{"compound": "melt-quenched amorphous InGaZnO₄ (quench rate 3 K/ps)", "system": "Ga atom (bonded to 5 O; 3.93 Å from the defect) at an O vacancy holding two H (charge 0; as two H on metals; the missing O was bonded to 1 In, 1 Ga and 2 Zn; nearest metals Ga at 1.9 Å, Zn at 2.2 Å, In at 2.4 Å, Zn at 2.5 Å and Ga at 3.5 Å)", "method": "LAK on r2SCAN geometries", "remark": "such values missed their lab check; a learned potential made the glass", "C_Q (e²qQ/h) of ⁷¹Ga [MHz]": 16.3}
{"compound": "H₂* on N(CH₃)₂-precovered Mo(110), 2.7 N(CH₃)₂ nm⁻²", "system": "1.12 nm² surface supercell", "method": "rev-vdW-DF2", "remark": "this method missed its lab check on clean surfaces; an adsorbed state may be short-lived; it may split as it lands", "E_ads − E_ads(clean surface), positive if weaker [eV]": 0.00}
{"compound": "surface reaction Ti(CH₃)Cl₂* + AlH₃Cl* → TiH(CH₃)Cl₂* + AlH₂Cl* on the Al-terminated γ-TiAl(110) surface", "method": "rev-vdW-DF2", "remark": "this method missed its lab check; a bond is so stretched that an adsorbate may be little more than its pieces; no saddle, as the path falls straight to the products", "barrier along the proposed path, relative to the separately adsorbed reactants [eV]": 0.03}
{"compound": "unsupported 6-cation-layer (001) slab cleaved from ferroelectric o-Hf₀.₅Zr₀.₅O₂ (Pca21)", "system": "polar axis c, Hf and Zr in alternate planes, 1×2 cell, with 2 × (OH⁻ added on the positive face and H⁺ added on the negative face), doped with 1 Sr for Hf and 1 O vacancy per 53 Å² cell, dopants in the middle layers", "method": "r2SCAN+rVV10", "remark": "not checked against measurements; the doped film is only metastable; sensitive to the arrangement of H; the k-mesh can miss a band edge", "IP of the P+ surface [eV]": 6.47, "ionization energy of the negative polar surface [eV]": 5.93, "electron affinity χ of the positively poled surface [eV]": 2.47, "electron affinity of the negative polar surface [eV]": 1.93, "calculated band-gap energy (counting any surface states) [eV]": 4.0}